Simulation summary

Task: estimate the DFT-PBEsol result for atomic hydrogen adsorbed on the (111) surface of Cu (space group Fm-3m, No. 225) (H adsorption midway between close-packed steps (type B, triangular microfacet), 2-fold coordinated by terrace Cu, H–H spacing 7.6 Å in the step direction, unreconstructed vicinal (332) with 11.7 Å terraces) (remark: not checked against measurements; sensitive to the k-mesh).
Answer: ΔE vs. lowest-energy terrace site 0.14 eV